Calculated properties

[r2SCAN+rVV10] bare TiSi2 (001) substrate (C54 phase), surface Ti atom (bonded to 8 Si, and to 2 F and W of the adsorbate; 0.2 Å above the adsorbate-free surface's top heavy atom) beside intact adsorbed WF6, θ = 0.64 nm⁻² (remark: the thin slab distorts; the surface is metastable, as it has a lower form; at best metastable, as a reacted form is lower): shortest bond length Ti-Si = 2.64 Å, longest bond length Ti-Si = 2.96 Å, shortest bond length Ti-F (to the adsorbate) = 2.05 Å, longest bond length Ti-F (to the adsorbate) = 2.09 Å, bond length Ti-W (to the adsorbate) = 2.75 Å